DFT results

NbLa2MgO6 (R-3)
functional: r2SCAN meta-GGA
unit-cell parameter a: 5.753 angstrom
c-axis lattice parameter: 13.30 angstrom
volumetric mass density: 6.415 g cm⁻³
average distance from each atom to its closest neighbor: 2.114 angstrom
minimum distance between any two atoms: 2.034 angstrom

SnV (P6/mmm)
functional: r2SCAN meta-GGA
unit-cell parameter a: 5.436 angstrom
c-axis lattice parameter: 4.621 angstrom
volumetric mass density: 7.146 g cm⁻³
average distance from each atom to its closest neighbor: 2.743 angstrom
minimum distance between any two atoms: 2.718 angstrom

zircon-type VLuO4 (I4_1/amd), Ru_V center, 1 in 6
functional: r2SCAN meta-GGA
unit-cell parameter a: 7.026 angstrom
c-axis lattice parameter: 6.259 angstrom
average of the 4 shortest interatomic distances from the doping site: 1.808 angstrom
volumetric strain based on volume per atom: 0.985 %

Al3InAs2Sb2 (R3m)
functional: HSE06 hybrid DFT
unit-cell parameter a: 4.266 angstrom
c-axis lattice parameter: 41.82 angstrom
volumetric mass density: 4.452 g cm⁻³
average distance from each atom to its closest neighbor: 2.571 angstrom
minimum distance between any two atoms: 2.453 angstrom

ZrW4O12 (I4/mmm), Nb substituting for W, 1 in 8
functional: r2SCAN meta-GGA
unit-cell parameter a: 7.635 angstrom
c-axis lattice parameter: 7.323 angstrom
average of the 6 shortest interatomic distances from the doping site: 1.980 angstrom
volumetric strain based on volume per atom: 0.311 %

ScHf2Zr4Ti (P4/mmm)
functional: r2SCAN meta-GGA
unit-cell parameter a: 4.465 angstrom
c-axis lattice parameter: 8.980 angstrom

AlIn2La6 (P31m)
functional: DFT (PBEsol)
unit-cell parameter a: 8.443 angstrom
c-axis lattice parameter: 4.587 angstrom

Hf2SrBa2O7 (I4/mmm)
functional: r2SCAN meta-GGA
unit-cell parameter a: 4.145 angstrom
c-axis lattice parameter: 21.69 angstrom

In9Ir2Ba (P6/mmm), Ru_Ir center, 1 in 4
functional: r2SCAN meta-GGA
unit-cell parameter a: 8.941 angstrom
c-axis lattice parameter: 4.295 angstrom
average of the 9 shortest interatomic distances from the doping site: 2.779 angstrom
volumetric strain based on volume per atom: -0.257 %

BeP2 (C2/c)
functional: HSE06 hybrid DFT
unit-cell parameter a: 10.01 angstrom
b: 10.01 angstrom
c-axis lattice parameter: 7.900 angstrom
β angle of the conventional unit cell: 108.4 degrees

Y5P4S (I4/m)
functional: r2SCAN meta-GGA
unit-cell parameter a: 8.936 angstrom
c-axis lattice parameter: 5.650 angstrom
volumetric mass density: 4.420 g cm⁻³
average distance from each atom to its closest neighbor: 2.802 angstrom
minimum distance between any two atoms: 2.798 angstrom

Zn3Ni7 (C2/m), Al_Ni center (site 2 of 4), 14.3% Al
functional: DFT (PBEsol)
unit-cell parameter a: 12.85 angstrom
b: 3.508 angstrom
c-axis lattice parameter: 5.121 angstrom
average of the 12 shortest interatomic distances from the doping site: 2.540 angstrom
volumetric strain based on volume per atom: 3.166 %

Al3B2P4As (Cm)
functional: r2SCAN meta-GGA
unit-cell parameter a: 12.20 angstrom
b: 3.586 angstrom
c-axis lattice parameter: 8.923 angstrom

Pt3SnSe8 (P2/m)
functional: r2SCAN+D3(BJ)
unit-cell parameter a: 6.482 angstrom
b: 3.746 angstrom
c-axis lattice parameter: 11.14 angstrom

La8Ge5As (I-4)
functional: r2SCAN meta-GGA
unit-cell parameter a: 9.369 angstrom
c-axis lattice parameter: 9.358 angstrom

orthorhombic WP2, Te_P center (4-fold site), 1 in 24
functional: r2SCAN meta-GGA
unit-cell parameter a: 3.196 angstrom
b: 11.26 angstrom
c-axis lattice parameter: 5.027 angstrom
average nearest-neighbor distance at the doped site: 2.394 angstrom
volumetric strain based on volume per atom: 1.896 %

NbPt9Ga2 (P4/mmm)
functional: r2SCAN meta-GGA
unit-cell parameter a: 3.940 angstrom
c-axis lattice parameter: 11.75 angstrom

Pt3Fe8Mn (P2/m), Ag_Pt center (next to 11 Fe and 1 Mn), 1 in 6
functional: DFT (PBEsol)
remark: not the ground state
unit-cell parameter a: 5.149 angstrom
b: 3.791 angstrom
c-axis lattice parameter: 8.147 angstrom
average of the 12 shortest interatomic distances from the doping site: 2.621 angstrom
volumetric strain based on volume per atom: 0.550 %

TiMg2SiN4 (Pmn2_1), As_N center (site 1 of 3), 1 in 16
functional: HSE06 hybrid DFT
unit-cell parameter a: 6.417 angstrom
b: 5.794 angstrom
c-axis lattice parameter: 5.128 angstrom
average of the 4 shortest interatomic distances from the doping site: 2.347 angstrom
volumetric strain based on volume per atom: 4.369 %

Heusler AlCo2Nb, Ga_Al center, 1 in 8
functional: r2SCAN meta-GGA
unit-cell parameter a: 5.933 angstrom
average of the 8 shortest interatomic distances from the doping site: 2.583 angstrom
volumetric strain based on volume per atom: -0.076 %

GeSbTe3, freestanding sheet
functional: r2SCAN meta-GGA
unit-cell parameter a: 4.114 angstrom
separation of the outermost nuclei along the surface normal: 7.272 angstrom

SnInLa4Ge4 (P4/m)
functional: r2SCAN meta-GGA
unit-cell parameter a: 7.706 angstrom
c-axis lattice parameter: 4.462 angstrom
volumetric mass density: 6.767 g cm⁻³
average distance from each atom to its closest neighbor: 2.886 angstrom
average bond length from La to its 15 closest atoms: 3.571 angstrom

InZnPd2 (P4/mmm), Si_In center, 1 in 8
functional: r2SCAN meta-GGA
unit-cell parameter a: 3.151 angstrom
c-axis lattice parameter: 6.245 angstrom
average of the 14 shortest interatomic distances from the doping site: 2.852 angstrom
volumetric strain based on volume per atom: -1.124 %

SnCu2Tl2Se4 (Fmm2)
functional: r2SCAN meta-GGA
unit-cell parameter a: 11.15 angstrom
b: 11.88 angstrom
c-axis lattice parameter: 6.793 angstrom